Computed values

* monolayer GeSe in the SnS structure, at +2% biaxial strain, in a form that is relaxed from a start with the two planes slid opposite ways, and the metals close together between the chalcogens, on the polar form's lattice: LDA (remark: not checked against measurements; the gap closes, so it's sensitive to the k-mesh) relative energy (polar phase set to zero) 151.48 meV per 4-atom cell
* monolayer of SnS-type SnSiS2 whose upper sublayer holds Si and S and whose lower sublayer holds Sn and S, in a form that is relaxed from a start with the two planes slid opposite ways, and the metals close together between the chalcogens, on the polar form's lattice: r2SCAN+rVV10 (remark: not checked against measurements; the gap closes away from the polar form, so it's sensitive to the k-mesh) relative energy (polar phase set to zero) -221.84 meV per 4-atom cell